BiCu2InSe4 [I-42m, No. 121] | r²SCAN shifted to the HSE06 gap + spin-orbit coupling | long-wavelength refractive index: 3.30 | electronic part of the relative permittivity (ε_el): 10.9 | refractive index at a wavelength of 589 nm: 3.37 | long-wavelength birefringence: 0.096 | optical anisotropy Δn (589 nm): 0.651 | absorption threshold for vertical transitions at α = 1 μm⁻¹: 1.25 eV
K2Li14Pb3O14 [Immm, No. 71] | r²SCAN shifted to the HSE06 gap | long-wavelength refractive index: 1.84 | electronic part of the relative permittivity (ε_el): 3.37 | refractive index at a wavelength of 589 nm: 1.89 | long-wavelength birefringence: 0.033 | optical anisotropy Δn (589 nm): 0.038 | reciprocal dispersive power: 21
KFeIrO6 [C2, No. 5] | r²SCAN+U shifted to the HSE06 gap | long-wavelength refractive index: 2.56 | electronic part of the relative permittivity (ε_el): 6.55 | refractive index at a wavelength of 589 nm: 2.84 | long-wavelength birefringence: 0.617 | optical anisotropy Δn (589 nm): 1.407 | absorption threshold for vertical transitions at α = 1 μm⁻¹: 1.77 eV
In7Te10 [R32, No. 155] | r²SCAN+rVV10 shifted to the HSE06 gap | long-wavelength refractive index: 2.92 | electronic part of the relative permittivity (ε_el): 8.52 | refractive index at a wavelength of 589 nm: 3.45 | long-wavelength birefringence: 0.024 | optical anisotropy Δn (589 nm): 0.002 | absorption threshold for vertical transitions at α = 1 μm⁻¹: 1.81 eV
C6H4BF3N2Se [P-1] | r²SCAN+rVV10 shifted to the HSE06 gap | long-wavelength refractive index: 1.91 | electronic part of the relative permittivity (ε_el): 3.64 | refractive index at a wavelength of 589 nm: 2.06 | long-wavelength birefringence: 0.736 | optical anisotropy Δn (589 nm): 0.969 | reciprocal dispersive power: 6.0
BaTi4N6 [Cmcm, No. 63] | r²SCAN shifted to the HSE06 gap | long-wavelength refractive index: 3.47 | electronic part of the relative permittivity (ε_el): 12.1 | refractive index at a wavelength of 589 nm: 3.98 | long-wavelength birefringence: 0.181 | optical anisotropy Δn (589 nm): 0.499 | absorption threshold for vertical transitions at α = 1 μm⁻¹: 1.32 eV
Mn3PdO8 [R-3m, No. 166] | r²SCAN+U+rVV10 shifted to the HSE06 gap | long-wavelength refractive index: 2.56 | electronic part of the relative permittivity (ε_el): 6.57 | refractive index at a wavelength of 589 nm: 2.73 | long-wavelength birefringence: 0.554 | optical anisotropy Δn (589 nm): 0.635 | reciprocal dispersive power: 12
MgCo3MnO8 [C2, No. 5] | r²SCAN+U shifted to the HSE06 gap | long-wavelength refractive index: 2.41 | electronic part of the relative permittivity (ε_el): 5.80 | refractive index at a wavelength of 589 nm: 2.61 | long-wavelength birefringence: 0.417 | optical anisotropy Δn (589 nm): 0.535 | absorption threshold for vertical transitions at α = 1 μm⁻¹: 2.59 eV